Calculated properties

Within HSE06, the (10-11) surface of V4Cr in R-3m (13.8 Å film) is found to have a DOS within ~0.2 eV of EF of 0.764 states/eV per atom.
Within SG4, ordered Hf1.5Zr0.5Se3 in R-3, No. 148 (remark: doubtful: it includes the strain energy of another functional's geometry) is found to have a formation energy of -1.30 eV/atom.
Ca2Pd6Ga in C2/m, No. 12 was studied in LDA (remark: doubtful: it includes the strain energy of another functional's geometry), where its formation energy equals -0.63 eV/atom.
Within HISS, a (100)-oriented Ba2HfSe4 surface in I4/mmm, No. 139 (5.1 Å thin film) is found to have an IP of 5.49 eV.
Within PBEsol, the (11-20) surface of RhCoPt2 in R-3m (5.4 Å film) is found to have a DOS within ~0.2 eV of EF of 1.658 states/eV per atom, an electron spin polarization in an energy window around EF of -15.99 % and a largest on-site spin moment of 2.061 μB.
Within PBEsol, a (10-10)-oriented Zr2N surface in P-3m1, No. 164 (14.1 Å thin film) is found to have a DOS within ~0.2 eV of EF of 1.091 states/eV per atom.
A C substitutional on O (4-fold site) in high-pressure clinoenstatite (magnesium metasilicate) in C2/c, No. 15 (4.17% C doping) was studied in r2SCAN, where its total magnetization of the cell equals 2 μB and its largest on-site spin moment equals 0.976 μB.
A Sb substitutional on S (next to 3 Nb) in a sheet of NiNb2S4Se2 (sublattice concentration 1/12) was studied in PBEsol, where its substitutional energy equals 1.68 eV.
a (0001)-oriented Pd3Te2 surface in R32, No. 155 (10.6 Å thin film) was studied in HSE06, where its E_vac − EF equals 5.18 eV.
Within BEEF-vdW, a neutral Cu-on-Ag antisite (site 1 of 2) in Au12Ag3Cu in P4/mmm, No. 123 (32-site supercell, all Δμ = 0 relative to the elemental phases) (remark: doubtful: it includes the strain energy of another functional's geometry) is found to have an E_form of -0.07 eV.
Within r2SCAN, a neutral missing Se atom (next to 2 Mg and 2 Mn) in Mg2MnSe3 in Cm, No. 8 (30-site supercell, all Δμ = 0 relative to the elemental phases) (remark: not the ground state) is found to have an E_form of 4.45 eV.
A Mn substitutional on W in WAl3 in Pmm2, No. 25 (sublattice concentration 1/8) was studied in r2SCAN, where its DOS within ~0.4 eV of EF equals 0.317 states/eV per atom, its electron spin polarization in an energy window around EF equals -11.42 %, its total magnetization of the cell equals 2.751 μB and its largest on-site spin moment equals 3.175 μB.
Within PBEsol, the (001) face of magnesium orthogermanate (Mg2GeO4) in Fddd, No. 70 (8.1 Å thin film) is found to have an IP of 6.71 eV.
a (10-10)-oriented AgTlO2 surface in R-3m, No. 166 (9.9 Å thin film) was studied in LDA, where its DOS within ~0.2 eV of EF equals 0.686 states/eV per atom.
A Bi substitutional on vanadium in vanadium disilicide (VSi2) in P3_212, No. 153 (sublattice concentration 1/9) was studied in r2SCAN, where its unit-cell parameter a equals 4.601 angstrom, its lattice parameter c equals 6.508 angstrom, its ⟨d⟩ from the doped site to its 10 NNs equals 2.803 angstrom and its change in cell volume per atom equals 6.722 %.
Within PET-OMat-S+D3(BJ) (machine-learned potential), neutral interstitial Hf in CuInHf2O6 in R3, No. 146 (70-site supercell, all Δμ = 0 relative to the elemental phases) is found to have an E_form of 0.04 eV.